| compound | symmetry | functional | computed electronic band gap [eV] |
|---|---|---|---|
| orthorhombic GeTi$_{3}$O$_{8}$ | No. 21 | GLLB-SC | 4.59 |